an isolated pair of neutral As and Y atoms, lowest electronic state found, spin-unrestricted; scalar-relativistic r²SCAN; net number of unpaired electrons at 0.3 Å: 0.00; net number of unpaired electrons at 0.35 Å: 0.00; net number of unpaired electrons at 0.4 Å: 0.00; net number of unpaired electrons at 0.45 Å: 0.00; net number of unpaired electrons at 0.5 Å: 0.00; net number of unpaired electrons at 0.6 Å: 2
acetic acid adsorbed on hydroxylated monoclinic ZrO2(-111), with 4.5 bridging OH per nm², coverage 0.75 per nm², reacted: split into C2H3O2 (on Zr) and H (on O), 1 O-H bond opened; rev-vdW-DF2//r²SCAN+rVV10 (remark: not checked against measurements; other products may be lower); ΔE_ads, reactive, from the gas phase (exothermic < 0): -1.53 eV
an isolated pair of neutral Cl and Nb atoms, lowest electronic state found, spin-unrestricted; scalar-relativistic ωB97M-V (remark: unlike r2SCAN's); net number of unpaired electrons at 0.35 Å: 2; net number of unpaired electrons at 1.3 Å: 2; net number of unpaired electrons at 1.4 Å: 2; net number of unpaired electrons at 1.5 Å: 2; net number of unpaired electrons at 1.6 Å: 2; net number of unpaired electrons at 1.8 Å: 2
isolated HfO2(111) slab of 4 cation planes constructed from the rhombohedral R3 phase, indexing cell: 5.1 × 5.1 × 5.1 Å, surfaces: bare, face naming: by as-cut polarization; r²SCAN+rVV10 (remark: not checked against measurements; the film left that phase as it relaxed, and what it became depends on the search; the k-mesh can miss a band edge); ionization energy at the positive polar face: 5.49 eV; ionization potential (IP) of the negative polar face: 7.29 eV; EA of the positively polarized surface: 2.13 eV; Eea (negatively polarised face): 3.94 eV; computed band gap (counting any surface states): 3.35 eV
polar orthorhombic (Pca21) HfO2 with Sr on 3.12% of the cation sites and compensating vacancies on 1.56% of the O sites, clamped to the polar phase's (001) plane at +3% biaxial strain, in its own lowest orientation, one quasi-random Hf31SrO63 cell; r²SCAN+rVV10 (remark: not checked against measurements); total energy relative to the ferroelectric orthorhombic (Pca2_1) film: -27.6 meV per formula unit
InGaZnO4 (amorphous, quench rate = 270 K/ps), Zn atom (bonded to 4 O at 1.94 to 2.08 Å), pristine structure from quench run 3; HSE06 on r²SCAN geometries (remark: such values missed their lab check; a learned potential made the glass); nuclear quadrupole coupling constant C_Q of ⁶⁷Zn: 16.3 MHz
amorphous InZnO_x (In/Zn = 1/3), O atom (bonded to 1 In and 3 Zn; 2.99 Å from the defect) at interstitial H (charge -1; as a hydroxyl; nearest metals In at 2.3 Å, Zn at 2.4 Å, Zn at 2.6 Å, In at 2.7 Å and Zn at 2.7 Å); r²SCAN (remark: such values missed their lab check; a learned potential made the glass; it may ionize in a larger cell; metals trap two of the electrons, and in HSE06 such forms are almost never as stable as charge +1; the sign means little, as η is near 1); ¹⁷O quadrupolar coupling constant C_Q: -3.45 MHz; quadrupole asymmetry parameter η: 0.97
the gas-phase protolysis TiF4 + H2O2 → Ti(OOH)F3 + HF; PW6B95-D3(BJ)//ωB97X-D3(BJ) (remark: the same calculation in ωB97M-V missed its lab check on transition metals' reaction enthalpies); enthalpy of reaction at 298 K: 21.1 kJ mol⁻¹
cubic SiC (3C, F-43m) with 3.7% of the carbon atoms replaced by gallium (1.8×10²¹ cm⁻³), non-SOC calculation, ordered array of neutral impurities, host at its undoped r2SCAN lattice constants; HSE06 on r²SCAN geometries (remark: not checked against measurements; one dopant per cell can't show mixed charge states); free-carrier-to-dopant ratio n_free/N_dop (carriers in host bands): 0.00
elementary step W(OH)Cl4(ads) + H(ads) → WCl4(ads) + H2O(ads) on tetragonal WSi2(112) with Si termination; RPBE//rev-vdW-DF2 (remark: the surface itself rearranges; a lower path, on which other bonds change too, may exist; a much lower path may exist; only an estimate, as no saddle converged; a reactant or product has no intact minimum; further bonds break past the saddle); activation barrier from reactants adsorbed at infinite separation: 2.99 eV
Rh(211): cyclo[CH2CH2CH2CH2CH2CH2CH2CH]* → cyclo[CH2CH2CH2CH2CH2CH2CHCH]* + H*; harmonic transition-state theory on RPBE//rev-vdW-DF2; log10(kf/s⁻¹) at 200 °C: 12.5; log10(kf/s⁻¹) at 300 °C: 12.5; log10(kf/s⁻¹) at 400 °C: 12.6; log10 of the reverse rate coefficient in s⁻¹ per surface site at 300 °C, for unit coverages of the reacting species: 4.5
β-Si3N4(0001) surface with 6.0 NH2 and 6.0 NH groups per nm², etch step (*N)SiF3 + HF(g) → *NH + SiF4(g) (HF breaking the last Si-N back bond; once the site has reacted with 2 HF; the site also has a dative bond), surface area of 1.50 nm² per cell; r²SCAN+rVV10 (remark: other bonds change too; the reference surface relaxed to a lower form); new nitrogen–hydrogen bond length in the product: 1.01 Å
interstitial Cu in amorphous La2O3, q = -1, average of the lowest-energy sites of the cells; r²SCAN (remark: a learned potential made the glass); Cu Bader charge: -0.50 e; total magnetic moment: 0 μ_B
P21/c ZrO2 co-doped with 3.12% La on the cation sublattice and 1.56% F on the anion sublattice, zero stress, one Zr31LaO63F special quasirandom structure (SQS); r²SCAN+rVV10 (remark: not checked against measurements); K_VRH: 158 GPa; GH: 88 GPa
amorphous SiO2 with 4.1 OH per nm², reaction O-[C3H9Si]* + HfCp(OMe)3 → O-Hf(C5H5)(OMe)2* + [C3H9Si]OMe (HfCp(OMe)3 = (cyclopentadienyl)trimethoxohafnium) at a full inhibitor layer of (dimethylamino)trimethylsilane (bound by SiMe3(NMe2) + H* → SiC3H9* + C2H7N; 2.8 per nm²), less one molecule per cell,, 1.45 nm² cell; optB88-vdW//r²SCAN+rVV10 (remark: not checked against measurements; an unconfirmed saddle; one patch of a glass that a learned potential made; the slab has a lower form); apparent barrier (transition state vs. separated reactants): 0.88 eV; energy barrier with respect to the adsorbed state: 1.86 eV
gas-phase dissociative electron attachment e⁻ + FeCpMe(CO) → FeMe(CO)⁻ + Cp; ωB97M-V//ωB97X-D3(BJ) (remark: not checked against measurements; spin-contaminated); thermochemical threshold at 0 K: 2.11 eV
aqueous cleavage of the Si-N bond of Si(SiH3)(NH2)2-NHSiH3 (a cluster model of silicon-rich nitride) by water (helped by H3PO4), associative pathway, 3 additional explicit waters, etchant concentration 1 mol/L; ωB97M-V/SMD//B3LYP-D4 (remark: this method missed its lab check; the change with temperature is unreliable; probably overstates the barrier, as another protonated group would leave first; ωB97M-V's Si-N barriers are far below those from measured etch rates); ΔG‡(80 °C, largest rise from reactants or any earlier minimum, incl. off-path): 63.2 kJ mol⁻¹; log10 k (Eyring, per bond, k in s⁻¹, 80 °C, 1 M etchant): 3.5; ΔG‡(160 °C, largest rise from reactants or any earlier minimum, incl. off-path): 65.1 kJ mol⁻¹; log10 k (Eyring, per bond, k in s⁻¹, 160 °C, 1 M etchant): 5.1
Si in place of one Mo atom 1.7 Å below the Si-terminated hexagonal MoSi2(10-11) surface, Si shifts off the site during geometry optimization; r²SCAN+rVV10 on rescaled rev-vdW-DF2 geometries (remark: the same calculation in rev-vdW-DF2 missed its lab check on pure metals); substitution energy E_sub (Si on the Mo site, elemental solid reference states): 2.22 eV; energy change on moving the impurity to this site from an equivalent site 4.6 Å below the surface: -2.35 eV
osmium–bismuth neutral-atom pair in isolation, ΔE = E_pair − ΣE_atom, lowest electronic state identified; scalar-relativistic r²SCAN (remark: not checked against measurements); interaction energy ΔE_int at 0.45 Å: 8212.6 eV; interaction energy ΔE_int at 0.5 Å: 5704.8 eV; interaction energy ΔE_int at 0.6 Å: 2981.6 eV; interaction energy ΔE_int at 0.7 Å: 1676.7 eV; interaction energy ΔE_int at 0.8 Å: 984.9 eV; interaction energy ΔE_int at 0.9 Å: 599.7 eV
Cu (111), bare, reaction Si2Cl6 → Si(SiCl3)Cl2* + Cl*, supercell area 0.88 nm², p_gas = 10 Pa; transition-state theory on optB88-vdW//r²SCAN+rVV10 (remark: r2SCAN+rVV10 missed its lab check on sticking probabilities; a lower, reacted state exists; with estimated vibrations); log10(r_net / s⁻¹) per site at 150 °C, competing reactions neglected: -2.7; log10(r_net / s⁻¹) per site at 250 °C, competing reactions neglected: -2.2; log10(r_net / s⁻¹) per site at 350 °C, competing reactions neglected: -1.9; log10(r_net / s⁻¹) per site at 450 °C, competing reactions neglected: -2.5
the Σ31 (651)[-111] symmetric tilt grain boundary in CsCl-type RhAl; r²SCAN + Landauer transport (remark: this method missed its lab check on pure metals' clean boundaries); resistance-area product: 2.81 fΩ m²; mean probability of electron backscattering at the interface: 54.0 %; Landauer conductance per unit area: 0.1921 ×10¹⁵ S/m²
aqueous-phase reaction of HF with Si(SiH3)(OH)2-SiH3 (Si cluster model) that breaks the Si-Si bond, associative pathway, 3 additional explicit waters, etchant concentration 1 mol/L; LC-ωPBE-D3(BJ)/SMD//B3LYP-D4 (remark: this method missed its lab check); ΔG‡ at 25 °C (maximum rise in G from the reactants or any prior minimum): 91.0 kJ mol⁻¹; log10 k (Eyring, per bond, k in s⁻¹, 25 °C, 1 M etchant): -3.1
extra strontium atom in CH2-bridged organosilicate glass (SiCOH) with a CH2 bridge fraction of 0.25, most stable site in each amorphous cell, cell-averaged; PBEsol on r²SCAN geometries (remark: not checked against measurements; the glass is a bond-switching model); transition level ε(2+/0) measured from the VBM: 3.04 eV
amorphous Al2O3 with 7.2 OH/nm², reaction O-[C10H23Si]* + MoCl5 → O-MoCl4* + [C10H23Si]Cl at a full inhibitor layer of (dimethylamino)dimethyl(octyl)silane (bound by SiMe2(nOct)(NMe2) + H* → SiC10H23* + C2H7N; 2.7 per nm²), less one molecule per cell,, A = 1.11 nm² per cell; r²SCAN+rVV10 (remark: an unconfirmed saddle; energies may be too low, as the slab itself rearranged; one patch of a glass that a learned potential made; the slab has a lower form); d(Si–Cl) of the reacting pair at the TS: 2.56 Å; d(Mo–O) of the reacting pair at the TS: 1.95 Å; d(Si–O) of the reacting pair at the TS: 2.04 Å; d(Mo–Cl) of the reacting pair at the TS: 2.44 Å
first transition state in the aqueous cleavage of the Y-O bond of Y(OH)2(H2O)-OSi(OH)3 (a cluster model of a silicate of Y) by H2O2 (keeping its O-O bond), 3 further explicit waters, etchant at 1 mol/L, a path on which the metal first binds the new group; at this point: Y-O forms; ωB97M-V/SMD//B3LYP-D4; Wiberg bond order between the central Y and the leaving O: 0.55; charge of the central Y in Knizia's intrinsic atomic orbital scheme: 1.53 e; IAO-derived partial atomic charge on the O being displaced: -1.01 e; bond order (Wiberg) of the nascent Y–O bond: 0.08
elementary step Ti(NH3)Cl3* → Ti(NH3)Cl2* + Cl* at the N/Ti-terminated (100) surface of TiN; harmonic transition-state theory on optB88-vdW//rev-vdW-DF2 (remark: the same calculation in rev-vdW-DF2 missed its lab check on barriers); log10(kf/s⁻¹) at 200 °C: 3.5; log10(kf/s⁻¹) at 300 °C: 5.3; log10(kf/s⁻¹) at 400 °C: 6.6
OH-terminated 4H-SiC(0001) (one OH per surface Si atom), band of the torsion of OH bonded to Si (mixed with the motion of the slab's own bonds; 7 modes per cell), in-plane cell area of 1.0 nm²; GGA-PBEsol (remark: not checked against measurements; an idealized termination; less sure, as it couples to atoms that were held; rough, from few k-points); total in-plane IR intensity per cell (both components added): 1500 km/mol
CCHCHCHC* → CCHCHCC* + H* on O-precovered Al/Ni-terminated NiAl(110) (8.5 O/nm²), in-plane cell area 0.94 nm²; harmonic transition-state theory on optB88-vdW//rev-vdW-DF2 (remark: the same calculation in rev-vdW-DF2 missed its lab check on clean surfaces' barriers; the layer rearranges into a higher form than its reference, and a lower one may exist; the surface itself rearranges); log10(kf/s⁻¹) at 200 °C: -10.8; log10(kf/s⁻¹) at 300 °C: -6.6; log10(kf/s⁻¹) at 400 °C: -3.6; log10 of the reverse rate coefficient in s⁻¹ per surface site at 300 °C, for unit coverages of the reacting species: 4.5
Si2CN4 [Aea2], interstitial Al; G₀W₀@r²SCAN + r²SCAN relaxation energies (remark: a lower state may be missing; an unsure finite-size correction; the host's gap may be too narrow; not converged with the cell's size; not checked against measurements); transition level ε(3+/+) measured from the VBM: 2.78 eV
AlN [F-43m], slip by 1/2[1-10] on (110); PBEsol on r²SCAN geometries (remark: not checked against measurements); γus (normal relaxation only): 3142 mJ/m²
amorphous InGaZnO_x (In/Ga/Zn molar ratio 1/1/2), O atom (bonded to 1 In, 1 Ga and 2 Zn; 2.49 Å from the defect) at interstitial H (charge -1; as a hydroxyl; nearest metals Zn at 2.3 Å, Zn at 2.4 Å, In at 2.5 Å, Ga at 2.6 Å and Ga at 2.8 Å); r²SCAN (remark: such values missed their lab check; a learned potential made the glass; it may ionize in a larger cell; metals trap two of the electrons, and in HSE06 such forms are almost never as stable as charge +1); ¹⁷O quadrupolar coupling constant C_Q: 2.65 MHz; quadrupole asymmetry parameter η: 0.56
Si(001)-(2×1):H, reaction SiH2(g) + H* → SiH3* (insertion in a surface bond) at a surface Ge atom next to Si, A = 2.36 nm² per surface cell; r²SCAN+rVV10 (remark: not checked against measurements; a structure isn't fully relaxed); reaction energy from separated reactants to product: -3.10 eV